formula  system  method  remark  log10(p_vap/Pa) at -50 °C  log10(p_vap/Pa) at 0 °C  log10(p_vap/Pa) at 25 °C  log10(p_vap/Pa) at 50 °C  T_subl at p_sat = 1 Torr [K]
solid-phase W(C2HF6P)(CO)5 (with C2HF6P given by the SMILES FC(F)(F)PC(F)(F)F)  molecular crystal, space group P-1, 2 formula units per primitive cell  r2SCAN+rVV10//rev-vdW-DF2  the same calculation in rev-vdW-DF2 missed its lab check on differences between like compounds; melting and decomposition are ignored; a very soft mode may overstate the entropy and pressure  -4.9  -0.7  0.9  2.2  322